Calculated properties

compound	case	theory	remark	result
sinoite (disilicon dinitride oxide)	Mo interstitial defect ($\mathrm{Mo_{i}}$)	DD-RSH-CAM	a lower state may be missing; less sure for a partly filled d or f shell; the host's gap may be too wide; this method missed its lab check	ε(3+/2+) − E$_v$ 1.54 eV; E$_c$ − ε(3+/2+) 6.57 eV; ε(2+/+) − E$_v$ 3.52 eV; E$_c$ − ε(2+/+) 4.59 eV; ε(+/-) − E$_v$ 5.65 eV; E$_c$ − ε(+/-) 2.46 eV
Al- and Ta-codoped o-HfO$_2$ (Pca2₁), Al at 6.25% and Ta at 6.25% of the cation sublattice	(001) film, -2% epitaxial strain, one Hf$_{28}$Al$_2$Ta$_2$O$_{64}$ SQS supercell	r2SCAN+rVV10	not checked against measurements	calculated band gap (counting any defect levels) 4.24 eV